Within GGA-PBEsol, Sr2CoPd3Ge4 in P-4m2 is found to have a ΔH_f of -0.62 eV/atom.

Within GGA-PBEsol, Zr4GaB in P4/mcc is found to have a ΔH_f of -0.42 eV/atom.

Within r²SCAN+rVV10, LuLi4 in I4/m is found to have a ΔH_f of 0.13 eV/atom.

Within MACE-MPA-0 (machine-learned potential), Sn3InO in Cmcm is found to have a ΔH_f of -0.32 eV/atom.